First-principles data

Within optB88-vdW, Ge2C3 [R3m] is found to have an electronic DOS in a window of about ±0.2 eV centered on the Fermi energy of 0.154 states/eV per atom.
ordered Mg₀.₅Zn₀.₅Cl₂ [#12] ((100) biaxial strain, ε_∥ = +3.6%, ε_⊥ = 0) was studied in PBE+D3(BJ), where its energy relative to the unstrained structure equals 14.52 meV/atom and its mean in-plane stress (negative in compression) equals 2.992 GPa.